Simulation summary

r2SCAN molecular dynamics run on adsorbate-free monoclinic HfO₂(-111), recoil ejection of Hf from the surface, kick along the outward normal to the Hf atom, which has 6 Hf-O bonds to the surface and lies 0.91 Å below the highest atom, 1.31 nm² cell at 0 K, one trajectory after a recoil of 17.38 eV, the departing fragment being the kicked atoms with any ligands that hung on them, less any that have broken away finished: rise of the departing fragment (at 13.65 fs) = 0.58 Å, rise of the departing fragment (at 25.26 fs) = 1.02 Å, rise of the departing fragment (at 41.1 fs) = 1.55 Å, rise of the departing fragment (at 58.99 fs) = 2.06 Å, rise of the departing fragment (at 78.66 fs) = 2.51 Å, rise of the departing fragment (at 108.3 fs) = 3.04 Å